Simulation summary

Compound & Symmetry & Theory & Total magnetic moment per atom [μB per atom] \\
\hline
N5Zr6 & C2/m & PBEsol & 0.00 \\
Ca4O5Zn & R-3m & r2SCAN+rVV10 & 0.00 \\